Simulation summary

Crystal; Symmetry; System; Method; Remark; Result
reaction MoF5* + SiH3* → MoF4* + SiH3F* on Mo/Si-terminated tetragonal MoSi2(110); -; -; r²SCAN+rVV10//rev-vdW-DF2; "the same calculation in rev-vdW-DF2 missed its lab check; a lower path, on which other bonds change too, may exist"; Ea relative to separately adsorbed reactants 0.77 eV
alpha-quartz SiO2; -; H_i–Al_Si complex, ground-state structure at each charge state q; HSEsol; "the supercell may bias an open shell's anisotropy; not checked against measurements"; "lowest eigenvalue of the elastic dipole tensor in charge state +1, with the Fermi level at the VBM (positive for lattice expansion) -2.5 eV; middle of the three eigenvalues of the elastic dipole P, charge state q = +1, Fermi level pinned at the VBM, P > 0 for expansion 3.5 eV; maximum eigenvalue of the elastic dipole tensor Pij for q = +1 and EF = E_VBM (positive = expansive) 5.9 eV"
clean β-Si3N4(0001) slab; -; band of the antisymmetric deformation of CH3 bonded to N (4 modes per cell) at the reacting site after the step SiMe3(NMe2) → SiMe3* + NMe2*, in-plane cell area of 1.5 nm²; PBEsol; "such values missed their lab check in r2SCAN+rVV10; the product may have lower forms"; harmonic band position averaged over modes with intensities as weights 1422 cm-1
polar Pca2₁ phase of HfO2 with 6.25 cat.% Y and 6.25 cat.% Nb; -; Hf28Y2Nb2O64 SQS supercell, one configuration, matched to the polar phase's (001) plane at -2% biaxial strain, own lowest-energy orientation; r²SCAN+rVV10; -; "O effective coordination number 3.4; mean interatomic distance from O to its bonded neighbors 2.126 Å"
a single Ag adatom on Rh(111) under 3% of biaxial compression; -; -; transition-state theory on r²SCAN+rVV10 with PBEsol's prefactor; "not checked against measurements; the slab's magnetism may be an artefact; only a scale, as the barrier is under 3 kT"; "rate constant k_hop(25 °C) per path, easiest direction 7.3e+10 s⁻¹; rate constant k_hop(100 °C) per path, easiest direction 1.3e+11 s⁻¹; rate constant k_hop(250 °C) per path, easiest direction 2.5e+11 s⁻¹; rate constant k_hop(400 °C) per path, easiest direction 3.5e+11 s⁻¹"
product complex of the gas-phase protolysis TaH3Cp2 + PH3 → TaH3(PH2)Cp + CpH; -; calculated as a singlet; ωB97M-V//ωB97X-D3(BJ); not checked against measurements; enthalpy minus the summed enthalpies of the isolated reactants, all at 298 K 159.5 kJ mol⁻¹
clean NiAl(110); -; ordered monolayer of the thiol C7H8S (R-SH → RS* + ½ H2, R = benzyl), 3.46 molecules/nm², 2 per cell; optB88-vdW on rev-vdW-DF2 geometries; not checked against measurements; energy change per molecule on reaction of the gas with the uncoated surface (negative if energy is released) -1.68 eV
palladium replacing one host atom in the outermost plane of the molybdenum (100) surface; -; -; RPBE on rescaled rev-vdW-DF2 geometries; the same calculation in rev-vdW-DF2 missed its lab check on pure metals; "reaction energy ΔE for host + Pd(s) → Pd-substituted host + Mo(s) -1.27 eV; energy change on moving the impurity to this site from an equivalent site 4.6 Å below the surface -2.11 eV"
Ru(EtCp)2 adsorbed on Ru(0001) precovered with 7.5 CO per nm²; -; in-plane cell area 1.59 nm²; RPBE//rev-vdW-DF2; the same calculation in rev-vdW-DF2 missed its lab check on clean surfaces; "E_ads (negative if bound) 1.56 eV; change in adsorption energy relative to the clean surface (positive = weaker binding) 0.98 eV"
clean GaAs(110) slab; -; band of the symmetric Si-C stretch of CH3 bonded to Si (one mode per cell) at the reacting site after the step SiMe3(NMe2) → SiMe3* + NMe2*, in-plane cell area of 1.4 nm²; rev-vdW-DF2; the product may have lower forms; harmonic vibrational wavenumber ν̃ 608 cm-1
CdF2 (bulk); Fm-3m; etch reaction CdF2(s) + 2 CO(g) → CdF2(CO)2(g); ωB97M-V//r²SCAN+rVV10; only r2SCAN+rVV10 has a lab check's verdict; energy of the overall reaction per atom removed 2.82 eV
monoclinic HfO2(001) on amorphous SiO2; -; "O atom (bonded to 1 Si at 1.67 Å and 2 Hf at 2.12 to 2.31 Å; 5.3 Å from the defect's centre; 0.5 Å into the monoclinic HfO2 from the interface) at an O vacancy (charge 0; 1.9 Å into the amorphous SiO2 from the interface) in a stack"; HSE06; one small model of the interface; ground-state O partial charge from intrinsic atomic orbitals -0.86 e
elementary step HfI4(ads) + SiI3(ads) → HfI3(ads) + SiI4(ads) on Si-terminated HfSi(210) (b < c < a axis setting); -; -; harmonic transition-state theory on optB88-vdW//rev-vdW-DF2; "the same calculation in rev-vdW-DF2 missed its lab check on barriers; an adsorbate has partly split; a pose with a barely broken bond is lower; close to its periodic image, so may depend on the cell's size; the barrier may be too low, as DFT didn't follow the whole path; a much lower path may exist"; common logarithm of the rate constant of the back reaction in s⁻¹ per site, at 300 °C and unit coverages 5.0
Ni monomer on monolayer WS2; -; -; r²SCAN+rVV10; this method missed its lab check on barriers; activation energy for adatom hopping along the easiest direction 0.977 eV
N out-diffusion at the Si/Ti-terminated TiSi(210) surface; -; axes b < c < a, the most weakly bound atom of an adsorbed layer of 5.1 N atoms/nm² (5 per cell), with the others left on the surface, from its most stable site up to 2.15 Å deep to that on the surface; BEEF-vdW + harmonic transition-state theory on rescaled rev-vdW-DF2 geometries and vibrations; not checked against measurements; "log₁₀[k(200 °C)/s⁻¹] 4.9; log₁₀[k(300 °C)/s⁻¹] 6.3; log₁₀[k(400 °C)/s⁻¹] 7.3"
amorphous In-Ga-Zn oxide (In:Ga:Zn = 2:3:1); -; "Ga atom (bonded to 5 O; 3.81 Å from the defect) at an O vacancy holding two H (charge 0; as two H on metals; the missing O was bonded to 1 In and 2 Ga; nearest metals Ga at 1.8 Å, In at 2.2 Å, Ga at 2.4 Å, Ga at 3.4 Å and Ga at 3.8 Å)"; HSE06 on r²SCAN geometries; "such values missed their lab check; a learned potential made the glass"; C_Q (e²qQ/h) of ⁷¹Ga -35.7 MHz
amorphous ternary oxide containing gallium and zinc in a mole ratio of 5 to 1; -; O atom (neighbours Ga at 1.82 Å (which has 4 O), Ga at 1.90 Å (4 O), Zn at 2.03 Å (4 O)), quenched, defect-free, sample ID 4; HSE06 ΔSCF on r²SCAN geometries; "not checked against measurements; a learned potential made the glass"; O 1s core-level shift (CLS) from the mean O binding energy in the pristine film 0.01 eV
free-standing (101) slab of tetragonal (P42/nmc) Hf0.5Zr0.5O2 with 6 cation layers; -; indexed on a 3.6 × 3.6 × 5.2 Å cell, Hf and Zr in alternate planes, 1×2 cell, bare, doped with 2 La for Hf and 1 O vacancy per 90 Å² cell, dopants in the second cation layer at the face with the lower vacuum level before doping; one-shot HSE06 on r²SCAN+rVV10 orbitals and geometries; "not checked against measurements; the k-mesh can miss a band edge"; "ionization energy of the face with the higher pre-doping vacuum level 8.03 eV; ionisation energy at the face with the lower vacuum level before doping 7.15 eV; electron affinity at the face with the higher vacuum level before doping 2.80 eV; EA at the face with the lower vacuum level prior to doping 1.92 eV; theoretical energy band gap (counting any surface states) 5.22 eV"
cubic Y2O3; Ia-3; Mn migration by the interstitial mechanism, path: the lowest for long-range travel, charge +2; PBEsol; "a rival form or path lies close; not checked against measurements"; migration volume (positive if pressure raises the barrier) -1.3 Å^3
amorphous Ga-Zn oxide (Ga:Zn = 2:1); -; "Ga atom (with a share of the trapped electrons; neighbours O at 1.87, 1.89 and 1.92 Å; nearest metal Zn at 2.31 Å; 4.15 Å from the defect) at interstitial H (charge -1; as a hydroxyl; nearest metals Zn at 2.2 Å, Zn at 2.5 Å, Ga at 2.5 Å, Ga at 2.7 Å and Ga at 2.7 Å)"; r2SCAN; "not checked against measurements; a learned potential made the glass; the structure isn't a minimum in HSE06; metals trap two of the electrons; includes a lasting rearrangement of the glass; without the cell's charged background, about 0.2 eV higher per unit of positive charge; with the core hole its sign may differ"; "initial-state Ga 1s core-level shift (CLS) from the mean Ga binding energy in the defect-free film -0.70 eV; defect-induced initial-state shift in the Ga 1s binding energy of the same atom -0.51 eV"
(2×1) reconstruction of clean Ge(001); -; band of the Ge-H stretch of GeH bonded to three Ge (one mode per cell) at the reacting site after the step SiH2Cl2(g) → SiHCl2* + H* (at the two atoms of one dimer (bare Ge and bare Ge)), in-plane cell area of 2.6 nm²; r²SCAN+rVV10; "not checked against measurements; the product may have lower forms"; infrared band strength per cell for out-of-plane polarisation 18 km/mol
free-standing SnO2 in the rutile structure (P42/mnm, (110) slab, thickness = 4 cation layers); -; 2×1 periodicity, peroxide formed by adding 2 O to each face per 43 Å² cell; PBEsol on r²SCAN+rVV10 geometries; not checked against measurements; "E_surf (mean of both faces, relative to the crystal and free O2 at 0 K) 1.62 J m-2; energy relative to bulk rutile (P42/mnm) and isolated O2 at 0 K 544.7 meV per cation; reaction energy per O added to the bare film as a peroxide from O2 (negative if favourable) 0.654 eV; size of the vacuum-level shift from one face to the other 0.00 eV"
the reaction (MeCp)* → cyclo[C(CH2)CHCHCHCH]* + H* on Ir(100); -; -; rev-vdW-DF2; -; "stretched C-H bond length in the TS geometry (bond breaking) 1.31 Å; modulus of the imaginary harmonic frequency of the transition structure on a rigid slab 232 cm-1; net Bader charge of the adsorbate at the transition state -0.05 e; ZPVE correction to the forward barrier height -0.11 eV"
ZrSi2; Cmcm; In impurity, element-rich limits at μi = μi(pure element) or where a vacancy formation energy reaches zero, other compounds neglected; RPBE on r²SCAN geometries; the same calculation in r2SCAN missed its lab check; "Zr-rich equilibrium activation enthalpy of diffusion via V_Si, with its most stable site as the zero of energy 1.03 eV; activation energy for Si-vacancy-mediated diffusion at equilibrium under Si-rich conditions, referenced to the most stable site 1.86 eV"
one N atom on suspended 1H-MoS2 monolayer with a closest-spaced top–bottom pair of S vacancies; -; -; RPBE-D3(0) on r²SCAN+rVV10 geometries; "r2SCAN+rVV10 missed the one such barrier measured; bonds of the sheet break open; partly strain, at r2SCAN+rVV10's lattice constant"; "E(TS) − E(sheet) − E(free atom) for passage through the sheet -6.11 eV; energy relative to ½ N2 at the transition state for passing through -1.08 eV; energy at the transition state for passing through, with respect to adsorption on the pristine sheet -4.69 eV"
α-Al2O3; R-3c; C on Al's site next to La on Al's site, charge +1, C1 symmetry, local vibrational mode: the highest of 3; PBEsol at r²SCAN's lattice; its lab check passed, but had no case like this; ω_harm 1432 cm-1
Si(111):H; -; "reaction Ga(CH3)3(g) + H* → Ga(CH3)2* + CH4(g) (exchange with a surface group; the two bonds swap partners) at a surface Si atom, A = 1.15 nm² per surface cell"; rev-vdW-DF2//r²SCAN+rVV10; not checked against measurements; "energy barrier measured from the adsorbed state 1.11 eV; apparent barrier referenced to separated reactants 0.74 eV; reverse barrier from the adsorbed products 1.77 eV; effective energy barrier including the desorption step (largest climb from any state to any later state) 1.11 eV"
a-HfO2-coated a-Al2O3; -; "Al atom (bonded to 5 O at 1.71 to 2.10 Å; 3.3 Å from the defect's centre; 0.9 Å into the amorphous Al2O3 from the interface) at an O vacancy with added F (charge +1; 0.1 Å into the amorphous Al2O3 from the interface) in a stack"; HSE06; "one small model of the interface; includes a wider rearrangement of the stack; atoms move off their sites"; ground-state Al partial charge from intrinsic atomic orbitals 1.27 e
monoclinic HfO2; -; Se_O, charge +1, spin 1/2, on the O site with 3 Hf at a mean 2.08 Å, about C1 symmetry, nucleus: Hf with 6 O at 2.04 to 2.27 Å and 1 Se at 2.52 Å, 2.52 Å from the atom with the most spin; DD-PBE0 on HSE06 geometries; "this charge is never the stable one; the isotropic part lacks core polarization"; "isotropic component of the ¹⁷⁷Hf hyperfine tensor 25.3 MHz; axial part (A∥ − A_iso)/2 of the ¹⁷⁷Hf hyperfine tensor 4.95 MHz"
diffusion of the pair of substitutional P and a vacancy on Al sites in bulk Al3Sc; -; -; PBEsol; the same calculation in r2SCAN missed its lab check; energy barrier for migration 1.14 eV
NiSi; Pnma; random substitution of nickel by titanium, concentration 6% on the nickel sublattice, 3.1 per 100 sites overall; PBEsol; -; N(EF) 0.35 states/(eV atom)
hydroxyl-covered MgO(111) bearing 13.1 bridge-bonded OH per nm²; -; "surface O atom (bonded to 3 Mg, and to B of the adsorbate; 0.3 Å above the adsorbate-free surface's top heavy atom) beside intact adsorbed BCl3, surface coverage 1.09 nm⁻²"; PBEsol ΔSCF on r²SCAN+rVV10 geometries; "its lab check passed, but had no case like this; a bond of the surface opens"; "binding energy Eb of the oxygen 1s level with respect to the vacuum level of the surface without adsorbates (calibrated to one measured line) 533.68 eV; O 1s core-level shift with respect to the substrate line 1.32 eV"